Computed values

Calculations on WCl5 on the Ru(0001) surface covered by one monolayer of H occupying fcc threefold hollows (intact molecule, surface coverage 0.99 nm^-2) with r2SCAN+rVV10 yield a deformation energy of the surface of 0.01 eV, a deformation energy of the adsorbate of 0.01 eV, an interaction energy of the deformed adsorbate and surface of -0.63 eV, a nonlocal dispersion term of the adsorption energy of -0.45 eV, a zero-point energy change on adsorption of 0.01 eV and a highest harmonic wavenumber of the adsorbate of 418 cm-1.
Calculations on an O atom (of a hydroxyl; neighbours Ga at 2.12 Å (which has 6 O), In at 2.18 Å (6 O), In at 2.33 Å (6 O); H at 0.978 Å; 0.98 Å from the defect) at interstitial H (charge +1; as a hydroxyl; nearest metals In at 2.6 Å, In at 2.8 Å, Ga at 2.8 Å, In at 2.9 Å and Ga at 3.1 Å) in amorphous In-Ga-Zn-O (In:Ga:Zn = 2:1:1) with r2SCAN with half a core hole (remark: such values missed their lab check; a learned potential made the glass) yield a shift of the onset of the O K-edge absorption (relative to the same atom without the defect) of 2.30 eV and a shift of the centroid of the O K-edge absorption (relative to the same atom without the defect) of 1.26 eV.
Calculations on an O atom (bonded to 4 In; 2.80 Å from the defect) at interstitial H (charge -1; as H on metal; nearest metals In at 1.8 Å, In at 2.2 Å, Ga at 2.6 Å, In at 2.8 Å and In at 3.4 Å) in amorphous In-Ga-Zn-O (In:Ga:Zn = 3:1:1) with r2SCAN (remark: such values missed their lab check; a learned potential made the glass; usually not the lowest form at this charge; includes a lasting rearrangement of the glass) yield a quadrupole coupling C_Q of ¹⁷O of -2.81 MHz and a field-gradient asymmetry η of 0.43.
Calculations on the reaction CH3S* + H2 → MeSH + H* at a full inhibitor layer of methanethiol (bound by MeSH → CH3S* + ½ H2; 7.8 per nm²) on pristine Mo(110) (in-plane cell area 1.54 nm², pressure of the gas 10 Pa) with transition-state theory on r2SCAN+rVV10 (remark: this method missed its lab check on layers' densities and losses; the loss may only thin the layer) yield a log10 of the net rate per site in s⁻¹, ignoring competing reactions (150 °C) of -9.5, a log10 of the net rate per site in s⁻¹, ignoring competing reactions (250 °C) of -7.2, a log10 of the net rate per site in s⁻¹, ignoring competing reactions (350 °C) of -5.7 and a log10 of the net rate per site in s⁻¹, ignoring competing reactions (450 °C) of -4.6.
Calculations on potassium substituting for gallium in gallium nitride (overall spin moment 1 μB when the defect charge is +1, 2 μB when it is 0) with HSE06 (remark: the spin is unsure; may be a broken-symmetry spin state; such energies were too low in their lab check) yield a vertical emission energy if radiative (electron capture at charge +1) of 1.91 eV, a vertical photoionization energy (electron release from charge 0) of 3.08 eV, a vertical emission energy if radiative (hole capture at charge 0) of 0.14 eV and a vertical photoionization energy (hole release from charge +1) of 1.31 eV.
Calculations on a Si dangling bond (backed by two O and one Ge) with added F near the interface of SiO2 on Ge(001) (1.1 angstroms inside the SiO2 (amorphous) from interface 2) with HISS (remark: one site in one model; the site was built around H, so may be tight; a lower structure may be missing; not checked against measurements) yield a passivation reaction energy (negative if exothermic) exchanging atoms with F2 molecules (Fermi level at mid-gap of Ge) of -5.07 eV and a passivation reaction energy (negative if exothermic) from HF, releasing 1/2 H2 (Fermi level at mid-gap of Ge) of -2.03 eV.
Calculations on a C atom (bonded to H and 2 C, and to N of the surface) of intact adsorbed pyridine on bare (0001) β-Si3N4 (surface coverage 0.67 nm⁻²) with r2SCAN ΔSCF on r2SCAN+rVV10 geometries (remark: not checked against measurements; the surface is metastable, as it has a lower form) yield a core-level C 1s binding-energy shift (relative to C bonded to H and 2 C in gaseous pyridine, 1.39 and 1.39 Å from its heavy neighbours) of 0.53 eV, an initial-state part of the C 1s shift (relative to C bonded to H and 2 C in gaseous pyridine, 1.39 and 1.39 Å from its heavy neighbours) of 1.96 eV and a final-state (screening) part of the C 1s shift (relative to C bonded to H and 2 C in gaseous pyridine, 1.39 and 1.39 Å from its heavy neighbours) of -1.43 eV.
Calculations on the P-decorated Σ9 [1-10] (221) symmetrical tilt GB in CsCl-type NiAl (P on Al sites) (solute coverage of 1.35 nm⁻²) with r2SCAN + Landauer transport (remark: this method missed its lab check on pure metals' clean boundaries; a lower structure may exist; may not be converged) yield a specific resistance added to the clean boundary's of -0.060 fΩ m², a specific resistance of 1.05 fΩ m², a mean electron reflection probability of 52.7 % and a Landauer conductance per area of 0.5014 ×10¹⁵ S/m².
Calculations on an aluminum antisite on the gold site in cubic purple plague (space group Fm-3m) with PBEsol + defect scattering theory (remark: not checked against measurements; spin-orbit coupling would change it) yield a residual resistivity in the dilute limit of 2.25 μΩ cm per at.%.
With LC-ωPBE-D3(BJ)/SMD//B3LYP-D4, we obtain for the cleavage of the Si-N bond in SiH(NH2)2-NHSiH3 (a model cluster for hydrogen-rich silicon nitride or polysilazane) by aqueous H3PO4 (3 extra explicit H2O, [etchant] = 1 M, associative pathway) (remark: this method missed its lab check) a Gibbs energy of the reactant complex relative to the separated reactants (25 °C) of -5.8 kJ/mol, a Gibbs energy of the first transition state relative to the separated reactants (Si-O forms, 25 °C) of -0.9 kJ/mol, a Gibbs energy of the first intermediate relative to the separated reactants (adduct, 25 °C) of -37.7 kJ/mol, a Gibbs energy of the second transition state relative to the separated reactants (2 H transfers, 25 °C) of -25.0 kJ/mol, a Gibbs energy of the second intermediate relative to the separated reactants (adduct, 25 °C) of -73.0 kJ/mol and a Gibbs energy of the third transition state relative to the separated reactants (Si-O forms and H transfer, 25 °C) of -53.1 kJ/mol.
Calculations on the product adduct in the gas-phase ligand-exchange reaction of NbBr5 with Zn(C2H5)2 to give Nb(C2H5)Br4 and Zn(C2H5)Br (2S+1 = 1) with PW6B95-D3(BJ)//ωB97X-D3(BJ) (remark: not checked against measurements) yield an enthalpy at 298 K relative to the separated reactants of -128.4 kJ/mol.
With r2SCAN, we obtain for a Zn atom (with a share of the trapped electrons; neighbours O at 2.01, 2.18 and 2.45 Å; nearest metal Ga at 2.50 Å; 1.44 Å from the defect) at an O vacancy (charge 0; the missing O was bonded to 2 Ga and 1 Zn; nearest metals Zn at 1.4 Å, Ga at 1.7 Å, Ga at 2.8 Å, Ga at 3.6 Å and In at 3.7 Å) in low-density a-InGaZnO4 (ρ = 5.24 g/cm³) (remark: such values missed their lab check; a learned potential made the glass) a quadrupole coupling C_Q of ⁶⁷Zn of -29.7 MHz and a field-gradient asymmetry η of 0.82.
With binary-encounter-Bethe (BEB) theory on Hartree-Fock orbitals with an ωB97M-V threshold, we obtain for gaseous SiPh(OMe) (name: methoxo(phenyl)silicon) (remark: not checked against measurements) a total electron-impact ionization cross section at 70 eV of 20.2 Å², a total electron-impact ionization cross section at 100 eV of 19.5 Å², a total electron-impact ionization cross section at 200 eV of 15.4 Å², a total electron-impact ionization cross section at 500 eV of 8.99 Å² and a total electron-impact ionization cross section at 1000 eV of 5.45 Å².
With r2SCAN, we obtain for an O atom (bonded to 1 In, 1 Ga and 2 Zn; 3.64 Å from the defect) at interstitial H (charge -1; as H on metal; nearest metals Zn at 1.6 Å, Ga at 1.8 Å, Zn at 2.8 Å, Zn at 2.9 Å and Ga at 2.9 Å) in amorphous In-Ga-Zn-O (In:Ga:Zn = 1:3:2) (remark: not checked against measurements; a learned potential made the glass; usually not the lowest form at this charge; without the cell's charged background, about 0.2 eV higher per unit of positive charge; with the core hole its sign may differ) an initial-state O 1s binding-energy shift (relative to its element's mean in the defect-free film) of 0.02 eV and an initial-state O 1s binding-energy shift (relative to the same atom without the defect) of 0.16 eV.
Calculations on sigma-5 (210)[001] symmetric tilt grain boundary in fcc Ir with Cl impurity (solute concentration at the boundary of 1 atom/0.83 nm²) with r2SCAN (remark: this method missed its lab check) yield a segregation energy from a substitutional site in bulk Ir (negative if bound) (most stable site) of -2.00 eV.
With r2SCAN+rVV10, we obtain for a tetragonal PbTiO3(001) film (space group P4mm) between two short-circuited SrO-terminated SrRuO3(001) electrodes (17 cation planes thick, ending in TiO2, cubic perovskite SrRuO3 strained to fit the film, abrupt single-domain model, with Zr in place of all the outermost cations at its top interface, polarized away from the top interface, planes counted from the interface that the polarization points away from) (remark: not checked against measurements) a density of states at the Fermi level in cation plane 1 of 0.0061 per eV per cation, a density of states at the Fermi level in cation plane 2 of 0.00084 per eV per cation, a density of states at the Fermi level in cation plane 3 of 0.00017 per eV per cation, a density of states at the Fermi level in cation plane 4 of 3.3e-05 per eV per cation, a density of states at the Fermi level in cation plane 5 of 7.4e-06 per eV per cation and a density of states at the Fermi level in cation plane 6 of 1.6e-06 per eV per cation.
With r2SCAN+rVV10, we obtain for one NH3 molecule in Si4O5N2 with an amorphous structure (at one cell's bottleneck, in a ring of 7 Si, 2 N and 5 O atoms, centred 1.79 Å from the nearest atom of the undisturbed glass, closest contact N to Si 1.80 Å) (remark: a learned potential made the glass; bonds of the glass change) a length of the hop over the barrier of 2.2 Å, a largest net move of an atom of the glass in the hop over the barrier of 1.1 Å, a barrier of that single hop from its shallower side (at coarser settings) of 0.76 eV and a barrier of that single hop from its deeper side (at coarser settings) of 0.86 eV.
Calculations on the reaction Mg* + TiCl4(g) → [1 Ti in Mg's place, with 2 Cl adsorbed]* + MgCl2(g) at a top Mg atom (originally bonded to 5 O) on bare MgO(100) (1.41 nm² cell) with rev-vdW-DF2//r2SCAN+rVV10 (remark: not checked against measurements) yield a reaction energy of the conversion of -0.40 eV.
Calculations on gaseous IrS⁻ (triplet, anion of: iridium monosulfide) with r2SCAN-D4//ωB97X-D3(BJ) yield an electronic energy of the quintet relative to the triplet of 0.43 eV.
Calculations on the reaction NH2* + AcOH → OAc* + NH3 (AcOH = acetic acid) on AlN(0001), with NH2 on three in four of the top Al atoms and NH3 on the rest (1.00 nm² cell) with rev-vdW-DF2//r2SCAN+rVV10 (remark: not checked against measurements; the polar slab has an unscreened field) yield a reaction energy (from the separated reactants to the adsorbed products) of -0.81 eV, a reaction energy (from the separated reactants to the separated products) of -0.56 eV and a desorption energy of the gaseous product of 0.25 eV.
Calculations on an ordered monolayer of the sulfonic acid C4H10O3S (R-SO3H → RSO3* + H*, R = butyl, H* on a surface anion) on bare (001) surface of the monoclinic polymorph of HfO2 (Γ = 3.79 molecules nm⁻², 1/cell) with optB88-vdW on rev-vdW-DF2 geometries (remark: this kind of calculation missed its lab check; such changes were mostly too negative) yield a change in work function on coating (the step in the vacuum level, with no band bending) of -1.41 eV.
With optB86b-vdW, we obtain for a 5-layer stack of WS2 in AbA BcB CbC AcA CbC stacking (sites labeled bottom to top, uppercase for anions and lowercase for cations) (remark: not checked against measurements) a mean electrostatic potential at layer 2's atoms minus layer 1's (from the bottom) of -49.7 mV, a mean electrostatic potential at layer 3's atoms minus layer 2's (from the bottom) of 0.1 mV, a mean electrostatic potential at layer 4's atoms minus layer 3's (from the bottom) of 57.2 mV and a mean electrostatic potential at layer 5's atoms minus layer 4's (from the bottom) of -63.9 mV.
Calculations on a C atom (bonded to 3 H and C; one of 2 alike) of intact adsorbed iPrOH on pristine TiN(100) (surface coverage 0.86 nm⁻²) with PBEsol ΔSCF on r2SCAN+rVV10 geometries (remark: not checked against measurements; the hole is probably overscreened in this small cell) yield a core-level C 1s binding-energy shift (relative to C bonded to 3 H and C in gaseous iPrOH, after adding the adsorbate-free surface's work function) of -1.45 eV.
Calculations on a 6-atom Mo cluster on hydroxylated α-Al2O3(0001), with 15.3 bridging OH per nm² (lowest form found, unreacted with the surface) with r2SCAN+rVV10 (remark: this method missed its lab check; rests on an intact structure that is metastable against reacting with the surface) yield a binding energy per atom against isolated adatoms (positive if bound) of 2.48 eV, an energy to detach one atom as an isolated adatom of 3.40 eV, an energy per atom relative to the bulk metal of 2.96 eV, a binding energy per atom against free atoms (positive if bound) of 3.03 eV, an energy to split into adsorbed clusters of 4 and 2 atoms of 4.22 eV and an energy to split into adsorbed clusters of 3 and 3 atoms of 5.50 eV.